Simulation summary

We ran PBEsol on the (100) surface of TiNiSi2 (Pmmn) (7.7 Å film) and found that its mean density of states in a window of roughly ±0.2 eV centred on E_F is 0.551 states/eV per atom.